First-principles data

amorphous Ga-Zn mixed oxide with a molar Ga-to-Zn ratio of 2:1, Ga atom (bonded to 4 O at 1.82 to 1.91 Å), melt-quench model no. 7, without defects by r2SCAN with semicore states (remark: such values missed their lab check; a learned potential made the glass) -> ⁷¹Ga quadrupolar coupling constant C_Q 21.8 MHz
amorphous In-Ga mixed oxide with a molar In-to-Ga ratio of 1:5, Ga atom (bonded to 4 O; 2.72 Å from the defect) at an O vacancy (charge +2; the missing O was bonded to 2 Ga; nearest metals Ga at 2.7 Å, Ga at 2.7 Å, Ga at 2.9 Å, Ga at 2.9 Å and Ga at 3.4 Å) by DFT-r2SCAN (remark: such values missed their lab check; a learned potential made the glass; includes a lasting rearrangement of the glass) -> ⁷¹Ga quadrupolar coupling constant C_Q 27.1 MHz, EFG asymmetry parameter η 0.27
amorphous Ga-Zn oxide (Ga:Zn = 5:1), Ga atom (with a share of the trapped electrons; neighbours O at 1.88, 1.94 and 2.08 Å; nearest metal Ga at 2.38 Å; 4.11 Å from the defect) at interstitial H (charge -1; as a hydroxyl; nearest metals Ga at 2.4 Å, Ga at 2.5 Å, Ga at 2.9 Å, Ga at 3.0 Å and Ga at 3.2 Å) by HSE06 on r2SCAN geometries (remark: such values missed their lab check; a learned potential made the glass; metals trap two of the electrons; includes a lasting rearrangement of the glass) -> ⁷¹Ga quadrupolar coupling constant C_Q -35.3 MHz, EFG asymmetry parameter η 0.49
amorphous Ga2O3, Ga atom (bonded to 6 O at 1.94 to 2.19 Å), defect-free, quenched sample 6 by r2SCAN with semicore states (remark: such values missed their lab check; a learned potential made the glass) -> ⁷¹Ga quadrupolar coupling constant C_Q 16.2 MHz
amorphous In-Ga mixed oxide with a molar In-to-Ga ratio of 1:2, Ga atom (neighbours O at 1.93, 1.96, 2.04 and 2.08 Å; H at 1.57 Å; nearest metal Ga at 2.98 Å; 1.57 Å from the defect) at an O vacancy holding two H (charge +2; as one H on metal and a hydroxyl; the missing O was bonded to 3 Ga; nearest metals Ga at 1.8 Å, Ga at 2.3 Å, Ga at 2.7 Å, Ga at 3.0 Å and Ga at 3.0 Å) by LAK on r2SCAN geometries (remark: such values missed their lab check; a learned potential made the glass) -> ⁷¹Ga quadrupolar coupling constant C_Q -28.1 MHz, EFG asymmetry parameter η 0.44